DFT results

| compound | case | method | remark | length of the new C-Ga bond in the product [Å] |
|---|---|---|---|---|
| GaN(0001):F (3 F per 4 top Ga) | ligand transfer F* + Si(CH3)4 → CH3* + SiF(CH3)3, which hands CH3 to a top Ga atom (originally bonded to 3 N and 3 F), lateral cell area of 1.40 nm² | r2SCAN+rVV10 | other bonds change too; the polar slab has an unscreened field | 1.95 |